According to PBEsol, GaAl5N6 in P3m1, #156 has a lattice constant a of 3.110 Å and a lattice parameter c of 15.23 Å.
At the PBEsol level, Cd substituting for Li in KLiSe in P4/nmm (1 in 16) (remark: doubtful: the moment doesn't fit the electron count, so bands are partly filled on this k-mesh) shows a total spin magnetic moment of the cell of 0.750 μB and a maximum site-projected spin moment of 0.123 μB.
According to PBE, a (010)-oriented slab of Ti2GaSi (with a thickness of about 10 Å, orientation given in the ordered crystal's own axes) (remark: doubtful: a missing or small moment may come from starting with too little spin, or none) has a DOS near EF (about ±0.2 eV) of 1.088 states/eV per atom.
According to LAK, tin disulfide (SnS2) in Fd-3m, #227 (remark: doubtful: it includes the strain energy of another functional's geometry) has a ΔEf of -0.5 eV atom⁻¹. Measurements on SnS2 (P-3m1) find a formation enthalpy of -153.5 kJ/mol (298 K).
According to SevenNet-0 (machine-learned potential), a GaNO4(100) slab in I-4, #82 (4.5 Å thick film) has a specific surface energy of -0.7 J/m².
At the PBE level, Si at a substitutional site (SiC) in a sheet of carbon (C) (doped with 3.12% silicon) (remark: doubtful) shows an E_vac − E_VBM of 4.5 eV.
According to rev-vdW-DF2, Ni2GeSi in P21/m, #11 has a DOS near EF (about ±0.2 eV) of 0.307 states/eV per atom.
At the MACE-MPA-0 (machine-learned potential) level, Fe2Co3ZnO8 in Imm2, #44 shows a bulk elastic modulus of 131 GPa.